Within r²SCAN molecular dynamics, the recoil ejection of C from the surface of diamond(111), with one H on each top C atom (0 K, 0.88 nm² cell, one trajectory: C kicked outward along the normal with 25.55 eV, 4 C-C bonds to the surface, 1.59 Å below the topmost atom) is found to have a carbon height increase Δh at 2.73 fs of 0.54 Å, a carbon height increase Δh at 5.81 fs of 1.07 Å, a carbon height increase Δh at 8.79 fs of 1.51 Å, a carbon height increase Δh at 13.24 fs of 2.04 Å, a carbon height increase Δh at 18.89 fs of 2.54 Å and a carbon height increase Δh at 27.67 fs of 3.02 Å.